clean TiN(100), (2,4-dimethylpentadienyl)(ethylcyclopentadienyl)ruthenium adsorbed on a full inhibitor layer of butylphosphonic acid (bound by BuPO3H2 → PC4H10O3* + ½ H2; 5.6 per nm²), 1.78 nm² supercell | r2SCAN+rVV10 (remark: its electronic state is in doubt) | minimum Ru(molecule)–H(inhibitor) distance: 3.12 Å | height of the precursor Ru atom above the topmost heavy atom of the undisturbed layer: 3.7 Å | net Bader charge of the adsorbed molecule: 0.01 e
bare Cu(111), reaction [C2H3O2]* + HfI4 → I* + [C2H3O2]HfI3* at a full inhibitor layer of acetic acid (bound by AcOH → C2H3O2* + ½ H2; 6.7 per nm²), less one molecule per cell,, 1.48 nm² cell | r2SCAN+rVV10 (remark: not checked against measurements) | reaction energy from the separated reactants to the adsorbed products: -2.82 eV